Calculated properties

PBEsol+D3 gives Sr4Sb2O (space group I4mm) (remark: doubtful) a hole mass (harmonic mean over directions) of 0.275 m_e, a shear modulus (Hill average) of 30.64 GPa, a Young's modulus (Hill average) of 75.94 GPa, an elastic constant C11 of 104.8 GPa and an elastic constant C12 of 23.57 GPa.

r2SCAN meta-GGA predicts that ordered Mg0.5Zn0.5PbBr4 (space group No. 12) has a hole mass (harmonic mean over directions) of 0.880 m_e.

r2SCAN+rVV10 predicts that InBiCa2S5 (space group No. 36) has a hole mass (harmonic mean over directions) of 0.616 m_e.

r2SCAN meta-GGA predicts that Au3SiF7 (space group No. 8) (remark: doubtful) has a hole mass (harmonic mean over directions) of 1.600 m_e.

DFT (PBEsol) predicts that TiAg2K2S4 (space group No. 21) has a hole mass (harmonic mean over directions) of 0.759 m_e, a shear modulus (Hill average) of 8.30 GPa, a Young's modulus (Hill average) of 22.69 GPa, a Poisson's ratio (Hill average) of 0.366 and a longitudinal speed of sound in a polycrystal of 3.312 km/s.

r2SCAN+D3(BJ) gives Cd3BeO4 (space group No. 121) a hole mass (harmonic mean over directions) of 1.514 m_e.

r2SCAN+D4 predicts that ZnAsSe2S (space group P-1) (remark: doubtful) has a hole mass (harmonic mean over directions) of 0.861 m_e.

r2SCAN+D4 predicts that MgBaCO3F2 (space group No. 176) has a hole mass (harmonic mean over directions) of 5.552 m_e.

r2SCAN+D3(BJ) gives ordered Ba0.375Sr0.625Si2 (space group No. 6) a hole mass (harmonic mean over directions) of 0.484 m_e.

HSE06 hybrid DFT predicts that Al4AsSb3 (space group Pmm2) (remark: doubtful) has a hole mass (harmonic mean over directions) of 0.223 m_e.

rev-vdW-DF2 predicts that CsBaIrH6 (space group F-43m) (remark: doubtful) has a hole mass (harmonic mean over directions) of 7.793 m_e.

DFT (PBEsol) predicts that PbLi2F6 (space group No. 162) (remark: doubtful) has a hole mass (harmonic mean over directions) of 5.760 m_e.

TASK predicts that ordered In0.25Ga0.5Al0.25As0.25Sb0.75 (space group No. 8) has a hole mass (harmonic mean over directions) of 0.132 m_e.

DFT (PBEsol) predicts that InNaRb2Cl4 (space group No. 10) has a hole mass (harmonic mean over directions) of 1.378 m_e, a shear modulus (Hill average) of 8.41 GPa, a Young's modulus (Hill average) of 22.09 GPa, a Poisson's ratio (Hill average) of 0.313 and a longitudinal speed of sound in a polycrystal of 3.187 km/s.

BLYP+U gives CdCu2SiTe3Se (space group No. 8) (remark: doubtful: the gap is so narrow that the bands may be inverted) a hole mass (harmonic mean over directions) of 0.118 m_e.

r2SCAN+rVV10 gives Sn3Pb3Se2S4 (space group No. 1) a hole mass (harmonic mean over directions) of 0.422 m_e, a highest zone-centre vibration of the computed cell of 228.8 cm⁻¹ and an energy of mixing from PbSnSe2 and PbSnS2 in the R3m structure of 3.800 meV/atom.

rSCAN gives Cd2BeSTe2 (space group No. 119) a hole mass (harmonic mean over directions) of 0.293 m_e.

r2SCAN meta-GGA predicts that AlZn2AgS4 (space group No. 121) has a hole mass (harmonic mean over directions) of 0.708 m_e and a highest zone-centre vibration of the computed cell of 446.7 cm⁻¹.

HSE06 hybrid DFT gives Fe2CaBa3O9 (space group No. 164) (remark: not the ground state; doubtful) a hole mass (harmonic mean over directions) of 1.433 m_e.

HISS predicts that ordered Ba1.5Sr0.5SnS4 (space group No. 5) has a hole mass (harmonic mean over directions) of 0.740 m_e and an energy of mixing from Sr2SnS4 and Ba2SnS4 in the Ama2 structure of -1.658 meV/atom.

r2SCAN meta-GGA predicts that SnMg3SeTe3 (space group Pmm2) has a hole mass (harmonic mean over directions) of 0.739 m_e.

DFT (PBEsol) gives Sn3CaO4 (space group No. 190) a hole mass (harmonic mean over directions) of 1.004 m_e.

r2SCAN meta-GGA predicts that InNaS2 (space group No. 156) (remark: doubtful) has a hole mass (harmonic mean over directions) of 0.751 m_e.

r2SCAN meta-GGA predicts that Sr3In4O9 (space group R3) (remark: doubtful) has a hole mass (harmonic mean over directions) of 1.914 m_e.

vdW-DF2 predicts that ordered Ba0.5Sr0.5PbBr4 (space group No. 2) has a hole mass (harmonic mean over directions) of 1.321 m_e and an energy of mixing from SrPbBr4 and BaPbBr4 in the C2/m structure of 1.581 meV/atom.

r2SCAN meta-GGA gives AlGaPbSe4 (space group No. 125) a hole mass (harmonic mean over directions) of 0.405 m_e.

DFT (PBEsol) predicts that ordered PbSe0.2Te0.8 (space group No. 12) (remark: doubtful) has a hole mass (harmonic mean over directions) of 0.107 m_e.

DFT (PBEsol) gives YLa3Te4F4 (space group No. 10) a hole mass (harmonic mean over directions) of 0.450 m_e, a shear modulus (Hill average) of 12.76 GPa, a Young's modulus (Hill average) of 35.48 GPa, a highest zone-centre vibration of the computed cell of 403.6 cm⁻¹, a Poisson's ratio (Hill average) of 0.390 and a longitudinal speed of sound in a polycrystal of 3.523 km/s.

DFT (PBEsol) predicts that Ga2BAs2Sb (space group Imm2) has a hole mass (harmonic mean over directions) of 0.119 m_e, a shear modulus (Hill average) of 52.78 GPa, a Young's modulus (Hill average) of 129.3 GPa, a Poisson's ratio (Hill average) of 0.225 and a Vickers hardness (empirical estimate) of 7.970 GPa.

r2SCAN+D3(BJ)-ATM gives ordered HfS1.5Se0.5 (space group No. 12) a hole mass (harmonic mean over directions) of 0.349 m_e.

r2SCAN meta-GGA gives Zn3Hg3Se2S2Te2 (space group No. 8) a hole mass (harmonic mean over directions) of 0.136 m_e, a highest zone-centre vibration of the computed cell of 290.5 cm⁻¹ and an energy of mixing from Hg3Zn3Se4Te2 and Hg3Zn3S4Te2 in the Cm structure of -6.766 meV/atom.

r2SCAN+SOC predicts that KRb2TlCl6 (space group R-3) has a hole mass (harmonic mean over directions) of 2.528 m_e.